Compound, Case, Theory, Remark, "Segregation energy at the most stable site, relative to an interstitial site in bulk Ru (negative = favorable segregation) [eV]"
carbon segregated at the Ru(0001)∥TiN(001) coincidence interface, "area per solute 1.01 nm², supercell with 16:11 surface cells, rotation angle 4.3°, in-plane strains in TiN of 3.1% and -0.2%", RPBE, "not checked against measurements; an idealized interface, with no sites tried inside the TiN", -1.00